Q: What does r²SCAN give for permingeatite (Cu₃SbSe₄)?
A: The resistivity temperature coefficient α at 300 K is 0.35 % per K, the electrical resistivity at 77 K is 14 μΩ cm, the resistivity of a 8 nm nanowire along the most favorable of the three axes at 300 K is 120 μΩ cm, the electronic mean free path λ at T = 300 K weighted by contribution to the current is 8.2 nm, the Drude momentum relaxation time at 300 K is 20 fs and the electronic heat conductivity λe at 300 K by the Wiedemann–Franz–Lorenz law is 9.8 W/(m K).

Task: estimate the r²SCAN result for Ir2ZrIn (I4/mmm).
Answer: resistivity temperature coefficient α at 300 K 0.35 % per K, electrical resistivity at 77 K 1.6 μΩ cm, resistivity of a 8 nm nanowire along the most favorable of the three axes at 300 K 6.1 μΩ cm, electronic mean free path λ at T = 300 K weighted by contribution to the current 19 nm, Drude momentum relaxation time at 300 K 20 fs and electronic heat conductivity λe at 300 K by the Wiedemann–Franz–Lorenz law 83 W/(m K)

Task: estimate the PBEsol + spin-orbit coupling result for Zr₅Sn₃B (P6₃/mcm).
Answer: resistivity temperature coefficient α at 300 K 0.37 % per K, electrical resistivity at 77 K 10 μΩ cm, resistivity of a 8 nm nanowire along the most favorable of the three axes at 300 K 37 μΩ cm, electronic mean free path λ at T = 300 K weighted by contribution to the current 4.0 nm, Drude momentum relaxation time at 300 K 11 fs and electronic heat conductivity λe at 300 K by the Wiedemann–Franz–Lorenz law 12 W/(m K)

Q: What does r²SCAN give for Zr3TiN4 (R-3m)?
A: The resistivity temperature coefficient α at 300 K is 0.42 % per K, the electrical resistivity at 77 K is 2.0 μΩ cm, the resistivity of a 8 nm nanowire along the most favorable of the three axes at 300 K is 31 μΩ cm, the electronic mean free path λ at T = 300 K weighted by contribution to the current is 4.0 nm, the Drude momentum relaxation time at 300 K is 4.7 fs and the electronic heat conductivity λe at 300 K by the Wiedemann–Franz–Lorenz law is 34 W/(m K).

Task: estimate the r²SCAN result for SrAu₂Al₂ (P4/nmm).
Answer: resistivity temperature coefficient α at 300 K 0.35 % per K, electrical resistivity at 77 K 4.7 μΩ cm, resistivity of a 8 nm nanowire along the most favorable of the three axes at 300 K 32 μΩ cm, electronic mean free path λ at T = 300 K weighted by contribution to the current 6.1 nm, Drude momentum relaxation time at 300 K 8.1 fs and electronic heat conductivity λe at 300 K by the Wiedemann–Franz–Lorenz law 30 W/(m K)

Task: estimate the r²SCAN result for SrLaPt₂As₂ (P-3m1).
Answer: resistivity temperature coefficient α at 300 K 0.35 % per K, electrical resistivity at 77 K 4.7 μΩ cm, resistivity of a 8 nm nanowire along the most favorable of the three axes at 300 K 30 μΩ cm, electronic mean free path λ at T = 300 K weighted by contribution to the current 13 nm, Drude momentum relaxation time at 300 K 15 fs and electronic heat conductivity λe at 300 K by the Wiedemann–Franz–Lorenz law 30 W/(m K)

Task: estimate the r²SCAN result for CsCl-type YAu.
Answer: resistivity temperature coefficient α at 300 K 0.34 % per K, electrical resistivity at 77 K 6.5 μΩ cm, resistivity of a 8 nm nanowire along the most favorable of the three axes at 300 K 37 μΩ cm, electronic mean free path λ at T = 300 K weighted by contribution to the current 4.7 nm, Drude momentum relaxation time at 300 K 5.8 fs and electronic heat conductivity λe at 300 K by the Wiedemann–Franz–Lorenz law 27 W/(m K)

Task: estimate the r²SCAN result for Nb₃S₂ (I4/mmm).
Answer: resistivity temperature coefficient α at 300 K 0.37 % per K, electrical resistivity at 77 K 4.3 μΩ cm, resistivity of a 8 nm nanowire along the most favorable of the three axes at 300 K 35 μΩ cm, electronic mean free path λ at T = 300 K weighted by contribution to the current 5.5 nm, Drude momentum relaxation time at 300 K 8.7 fs and electronic heat conductivity λe at 300 K by the Wiedemann–Franz–Lorenz law 23 W/(m K)